Formula	Space group	Method	Remark	Energy of mixing from Ba2NaO3 and Ba2CuO3 in the Immm structure [meV/atom]
Ba4NaCuO6	C2/m	GGA-PBEsol	doubtful: the cell and its end members may not have kept one structure	-116.1